First-principles data

InGa5Te6 (Cm), 2D sheet, number of layers: 1 / rev-vdW-DF2 / ionization potential: 5.18 eV